DFT results

| Crystal | Space group | Functional | Result |
|---|---|---|---|
| CrRh₃Pt₁₂ | P4/mmm | r2SCAN | average Bader volume of Cr 9.4 Å3; average Bader volume of Rh 13.4 Å3; average Bader volume of Pt 15.7 Å3 |
| KLa₂TaO₆ | C2/m | HSE06 | computed smallest direct band-gap energy E_g,dir 5.33 eV; computed band gap including spin-orbit coupling 5.33 eV; computed minimum direct band gap with spin-orbit coupling 5.33 eV |
| La₂PN | P2/c | r2SCAN | electric field gradient V_zz at P -1.15 ×10²¹ V/m²; P quadrupolar asymmetry parameter η_Q 0.12; electric field gradient V_zz at N 1.94 ×10²¹ V/m²; N quadrupolar asymmetry parameter η_Q 0.51; magnitude of C_Q(N) 0.960 MHz; highest pure quadrupole resonance frequency of nitrogen 0.844 MHz |
| ScTiIrZn | F-43m | r2SCAN | imaginary part of the interband dielectric function at 0.5 eV 61; imaginary part of the interband dielectric function at 0.75 eV 53; imaginary part of the interband dielectric function at 1 eV 44; imaginary part of the interband dielectric function at 1.25 eV 35; imaginary part of the interband dielectric function at 1.5 eV 27; imaginary part of the interband dielectric function at 2 eV 14 |